Computed values

formula, space group, system, functional, remark, ionization potential [eV], experimental value
AlGeO3, P-31m, "(11-20) surface, 7.3 Å film", hybrid DFT (HSE06), -, 8.3, -
ordered Cd0.5Hg0.5S, "P-4m2, #115", "(100) face, 14.5 Å film", hybrid DFT (HSE06), -, 6.3, -
SnSSe, C2/c, "sheet, 1 layer", DFT (LDA), -, 6.5, -
InGaPAs, "Pmm2, #25", "(010) face, 10.2 Å film", hybrid DFT (HSE06), -, 5.3, -
rubidium calcium chloride, "P4/mbm, #127", "(100) face, 11.0 Å film", DFT (PBEsol), -, 7.1, -
In5N2P3, "Cm, #8", "(010) face, 3.9 Å film", HISS, -, 6.3, -
KNa2P, -, "(110) film, about 8 Å thick (on the ordered crystal's own axes), with Li for the outermost Na", DFT (r2SCAN), -, 3.2, -
Ag2SnTiS4, "Pmn2_1, #31", "(110) face, 10.5 Å film", DFT (r2SCAN), -, 5.7, -
Al6PAs5, C2, "(100) surface, 17.9 Å film", HISS, -, 6.2, -
Sc6TeO12, "R-3, #148", "(11-20) face, 9.2 Å film", DFT (r2SCAN), -, 5.5, -
Na2Tl3Br5, -, "(100) slab, about 13 Å thick (on the ordered crystal's own axes), with Ag for the outermost Tl", DFT (LDA), -, 6.8, -
α-V2O5, Pmmn, "(100) surface, 5.3 Å film", DFT (LDA), -, 8.5, -
ScCuSe2, "P3m1, #156", "(11-20) face, 7.8 Å film", hybrid DFT (HSE06), -, 5.7, -
SnSi6C, "Cm, #8", "(010) face, 3.6 Å film", TPSS, -, 4.7, -
ZnTe, P42/mnm, "(100) surface, 11.1 Å film", DFT (r2SCAN), -, 5.5, ZnTe (F-43m): ionisation energy 5.79 eV
Mg2C, Fm-3m, "(110) surface, 7.7 Å film", HISS, -, 4.3, -
platinum disulfide, "P6_3mc, #186", "two-dimensional crystal, 2 layers", TASK, doubtful, 6.2, -
bismuth indate, "R3c, #161", "(11-20) face, 11.7 Å film", HISS+SOC, -, 7.3, -
TiSnS3Se, -, "neutral Se vacancy defect (next to 2 Sn and 1 Ti) in a sheet, 36-atom cell", GAM, doubtful, 5.6, -
ordered MoS1.5Te0.5, "P2/m, #10", "two-dimensional crystal, 2 layers", DFT (LDA), -, 4.7, -
CrAlF6, "R-3, #148", "(11-20) face, 5.0 Å film", DFT (PBEsol), -, 7.5, -
IrPTe, "Pca2_1, #29", "(010) face, 6.1 Å film", DFT (r2SCAN), -, 5.3, -
Cs2NaScH6, -, "(110) film, about 9 Å thick, with Br for the outermost H", DFT (PBEsol), -, 4.8, -
RbHgF2Br, P21/m, "(110) surface, 11.7 Å film", HISS, -, 8.1, -